When tetragonal BaRhPdSn2 (No. 129) is calculated with PBEsol+SOC, the plasma energy is 3.8 eV, the root mean square Fermi speed is 0.53 ×10⁶ m/s, the states of both spins at Fermi level is 0.47 per eV per atom, the electron phonon coupling lambda is 0.35, the transport electron phonon coupling is 0.35 and the phonon energy below which half of the transport coupling lies is 9.5 meV.